Crystal & Symmetry & Case & Functional & Remark & Result \\
\hline
tetragonal MnBe$_3$ & I4/mmm & - & r2SCAN meta-GGA & - & increase in the magnetic moments when the cell volume grows by 1% 3.25 % \\
triclinic Ni$_2$HfO$_5$ & P1 & - & r²SCAN+U & - & max. atomic moment 1.57 Bohr magnetons; saturation magnetization 0.28 T; E(lowest non-FM order) − E(FM) 39 meV per magnetic atom \\
monoclinic CuHfTaTe$_5$ & C2/m & - & r²SCAN+rVV10 & - & ρ 7.67 g/cm3; energy relative to competing phases 53 meV atom⁻¹; cohesive energy (E$_{coh}$) 4.48 eV/atom; density of states at the Fermi level 0.19 per eV per atom \\
monoclinic BaPdAl$_2$O$_5$ & Pc & - & r2SCAN meta-GGA & - & ρ 4.81 g/cm3; energy relative to competing phases 68 meV atom⁻¹; cohesive energy (E$_{coh}$) 5.71 eV/atom \\
tetragonal Fe$_9$BeAl$_{17}$ & P4/mmm & - & r2SCAN meta-GGA & - & V/N 12 Å3/atom \\
SrFeAlGe2 & P3m1 & - & r2SCAN meta-GGA & - & shear modulus 36 GPa; E 90 GPa \\
rhombohedral germanium carbide & R$\bar{3}$m & - & r²SCAN+rVV10 & - & ρ 5.74 g/cm3; energy relative to competing phases 479 meV atom⁻¹; cohesive energy (E$_{coh}$) 5.41 eV/atom \\
LaCoSi2 & Cmcm & (151) surface & r2SCAN meta-GGA & - & surface energy σ 1.4 J m-2 \\
rhombohedral Hf$_2$W$_4$Co$_6$Si & R$\bar{3}$m & - & r2SCAN meta-GGA & - & V/N 13 Å3/atom \\
orthorhombic CaTi$_5$Ag & Cmc2$_1$ & - & r2SCAN meta-GGA & the magnetic order is undecided & net spin moment 0.0 μ_B/atom \\
rhombohedral Rb$_4$Al$_4$Si$_{19}$ & R3c & - & LAK & - & ρ 2.75 g/cm3; energy relative to competing phases -11 meV atom⁻¹ \\
tetragonal Ag$_4$Se & P4/nmm & - & r²SCAN+rVV10 & - & V/N 18 Å3/atom \\